## perovskite-type SrTiO<sub>3</sub> in which barium replaces 4 of the strontium atoms in 8 formula units, one quasi-random cell, (111) film at -2% biaxial strain, space group Cc
r²SCAN+rVV10 results
remark: not checked against measurements; for one orientation of the dopants
maximum displacement d<sub>max</sub> of O from its ideal site: 0.06 angstrom

## perovskite BaTiO3 with 1 Ce for Ti in 8 formula units, stress-free, space group R3m
r²SCAN+rVV10 results
remark: not checked against measurements
maximum displacement d<sub>max</sub> of O from its ideal site: 0.18 angstrom

## SrZrO<sub>3</sub> (perovskite, 8 f.u.) with Y-for-Zr substitution (×2) and O vacancy (×1), Pm-symmetry configuration, lowest in energy of those found, stress σ = 0
r²SCAN+rVV10 results
remark: not checked against measurements
maximum displacement d<sub>max</sub> of O from its ideal site: 0.73 angstrom

## anatase TiO<sub>2</sub>:Dy,Ta (1 Dy and 1 Ta at Ti sites, 16-formula-unit cell), lowest-energy configuration found, zero stress, space group P1
r²SCAN+rVV10 results
remark: not checked against measurements
maximum displacement d<sub>max</sub> of O from its ideal site: 0.26 angstrom